Computed values

Within r2SCAN+rVV10, C13H18N2O5 (P21) is found to have an electron DOS effective mass of 9.1 m_e, a N_C (300 K) of 6.9e+20 cm⁻³, an energy difference between the first and second conduction bands of 0.00 eV, an effective hole mass for density of states calculations of 20 m_e, a N_v at 300 K of 2.3e+21 cm⁻³ and an energy spacing of the two uppermost valence bands of 0.00 eV.

Within r²SCAN, Au3 Ga1 La2 (Pmm2) is found to have an unscreened plasma energy of the conduction electrons of 3.68 eV, a smallest principal value of unscreened ħω_p of 3.14 eV, a lowest bulk plasmon energy of 12.10 eV, a LSPR quality factor −ε′/ε″ (λ = 633 nm) of 0.55, a total solar absorptance of an opaque surface of 39 % and a visible light transmittance of a 10 nm film of 37 %.

Within r²SCAN, Cu4 Ge1 (I4/m) (remark: metallic, and in good metals electrons carry most of the heat) is found to have a κ_e (Wiedemann–Franz, 300 K) of 110 W/m-K, a Pugh's ductility index (B/G) of 2.90, a longitudinal elastic wave velocity (v_l) of 4.92 km/s, a shear sound velocity of 2.39 km/s, an average sound velocity of 2.68 km/s, a Debye temperature T_D of 347 K and a minimum phonon thermal conductivity of 1.0 W/m-K.

Rh12 Si7 Y2 (P-3) was studied in r²SCAN, where its hyperbolic bandwidth equals 0.00 eV and its average interband ε₂ between 800 and 2500 nm equals 44.

Mg2 O4 Ti1 (C2) was studied in r²SCAN, where its NN Ti–O separation equals 1.88 Å and its NN Mg–O separation equals 1.96 Å.

Within r²SCAN, O4 Rh1 Sb1 (Cmmm) is found to have a R(450 nm) of 22 %, a R(550 nm) of 22 %, a R(633 nm) of 22 % and a R(650 nm) of 22 %.

Cl6 K1 Mg1 Ru1 (P312) was studied in r2SCAN+rVV10 shifted to the HSE06 gap, where its computed optical absorption onset relative to E_g equals 0.04 eV, its absorption threshold for vertical transitions at α = 10 μm⁻¹ equals 4.21 eV, its direct contribution to the absorption coefficient at 589 nm equals 0.00 per μm and its ideal solar cell efficiency for a 0.5 μm thick absorber with direct absorption only equals 9.1 %.

Within r²SCAN, In1 Mg1 Rh1 Ti1 (P4mm) is found to have a ⟨V_Bader⟩(Mg) of 6.3 Å3, a ⟨V_Bader⟩(Ti) of 10.9 Å3, a ⟨V_Bader⟩(Rh) of 25.6 Å3 and a ⟨V_Bader⟩(In) of 28.0 Å3.

Hf2 N6 Sc1 Ti3 (C2/m) was studied in r²SCAN, where its plasma frequency equals 5.69 eV, its Fermi-surface rms average of v_F equals 5.98 ×10⁵ m/s, its λ × ρ_0 equals 9.64 ×10⁻¹⁶ Ω m², its lowest Drude plasma frequency equals 5.14 eV, its largest intraband plasma frequency equals 6.18 eV and its resistivity–mean free path product along the best axis equals 8.55 ×10⁻¹⁶ Ω m².

Within r2SCAN+rVV10, Ge1 S2 Te3 Y6 (C2/m) is found to have an absorption cross section per unit volume of a small sphere in water from 400 to 700 nm of 18 μm²/μm³ and an absorption cross section per unit volume of a small sphere in water from 700 to 1350 nm of 13 μm²/μm³.

Within r²SCAN, ScTi4In5 (P4/mmm) is found to have a 11 component of the elastic stiffness tensor in Voigt notation of 178 GPa, a 12 component of the elastic stiffness tensor in Voigt notation of 43.1 GPa, a 13 component of the elastic stiffness tensor in Voigt notation of 60.9 GPa, a 33 component of the elastic stiffness tensor in Voigt notation of 146 GPa, a 44 component of the elastic stiffness tensor in Voigt notation of 75.8 GPa and a 66 component of the elastic stiffness tensor in Voigt notation of 41.7 GPa.

Within r²SCAN, Cu1 Pt1 Se4 (P2/m) is found to have a principal EFG component V_zz at the Cu site of 2.49 ×10²¹ V/m², an asymmetry parameter η of the Cu EFG tensor of 0.24, a Cu quadrupolar coupling magnitude of 13.3 MHz and a highest Cu NQR frequency of 6.70 MHz.

Within r²SCAN, Ho3 Nd1 S6 (P2_1/m) is found to have a Bader partial charge averaged over Nd sites of 1.97 e, a Bader partial charge averaged over Ho sites of 1.98 e and a Bader partial charge averaged over S sites of -1.32 e.

Within r²SCAN, Ir2 Rh1 Sc4 (R-3m) is found to have a density of electronic states at ε_F of 0.58 per eV per atom.

Ba3Ca4Ag4 (Immm) was studied in r²SCAN, where its unscreened plasma energy of the conduction electrons equals 2.65 eV, its smallest principal value of unscreened ħω_p equals 2.50 eV, its lowest bulk plasmon energy equals 4.51 eV, its width of the transparency window above the plasmon equals 0.00 eV, its LSPR quality factor −ε′/ε″ (λ = 633 nm) equals 1.4 and its total solar absorptance of an opaque surface equals 34 %.

Within r²SCAN, AgCoIO6 (C2) is found to have a NN Co–O separation of 1.87 Å, a NN I–O separation of 1.88 Å and a NN Ag–O separation of 2.22 Å.

Ag2 F2 Se1 Sr2 Te1 (P4mm) was studied in r²SCAN, where its electron effective mass equals 0.31 m_e.

Ag1 Ga10 La2 (I4/mmm) was studied in r²SCAN (remark: metallic, and in good metals electrons carry most of the heat), where its Pugh's ductility index (B/G) equals 2.20, its longitudinal elastic wave velocity (v_l) equals 4.19 km/s, its shear sound velocity equals 2.22 km/s, its average sound velocity equals 2.49 km/s, its Debye temperature T_D equals 272 K and its minimum phonon thermal conductivity equals 0.65 W/m-K.

Within r²SCAN, As1 Mn1 Rh2 (Immm) is found to have a number of electrons in occupied 3d states per Mn atom of 5.5, a Mn 3d-band center vs. E_F (occupied states) of -2.99 eV, a number of electrons in occupied 4d states per Rh atom of 8.4, a Rh 4d-band center vs. E_F (occupied states) of -2.93 eV, a number of electrons in occupied 4s states per As atom of 1.6 and an As 4s-band center vs. E_F (occupied states) of -12.67 eV.

Ba1 Mg1 Zn2 (Pnma) was studied in r²SCAN, where its interband part of Im ε(ω) at a photon energy of 3 eV equals 8.4 and its interband part of Im ε(ω) at a photon energy of 5 eV equals 2.8.

B6 Fe12 Sr1 (R-3m) was studied in r²SCAN, where its principal EFG component V_zz at the Sr site equals -1.88 ×10²¹ V/m², its asymmetry parameter η of the Sr EFG tensor equals 0.00, its Sr quadrupolar coupling magnitude equals 13.9 MHz, its highest Sr NQR frequency equals 2.31 MHz, its principal EFG component V_zz at the B site equals 0.87 ×10²¹ V/m² and its asymmetry parameter η of the B EFG tensor equals 0.46.

Within r2SCAN+U, Ca1 Fe1 Ni1 O9 P2 (Pnma) is found to have a N_v at 300 K of 6.6e+20 cm⁻³, a VB1–VB2 splitting in the spin channel of the VBM of 0.00 eV and an absolute energy difference between the majority- and minority-spin VBMs of 0.02 eV.

Within r2SCAN+U+rVV10 shifted to the HSE06 gap, CsTiVBr6 (C2) is found to have a n(0) of 1.81, an electronic contribution to the dielectric constant of 3.28, a n(589 nm) of 1.90, a Δn (long-wavelength limit) of 0.039, a Δn(589 nm) of 0.109 and an absorption threshold for vertical transitions at α = 1 μm⁻¹ of 2.32 eV.

Gd1 N1 O4 (Aem2) was studied in r2SCAN+rVV10, where its Bader partial charge averaged over Gd sites equals 2.19 e, its Bader partial charge averaged over N sites equals 0.91 e and its Bader partial charge averaged over O sites equals -0.78 e.